- [Ga(C3H4N2)2(OH)(H2O)3]2+ cation in aqueous media, octahedral, singlet, ligand bound by 2 ring N, protonated at ring N ×2; ligand, in any protonation state: pyrazole: ωB97M-V/SMD//B3LYP-D4 with no outer waters Wiberg bond order from Ga to the ligand's ring N 0.46, Wiberg bond order from Ga to hydroxide 0.63, lowest Wiberg bond order from Ga to water 0.33, highest Wiberg bond order from Ga to water 0.34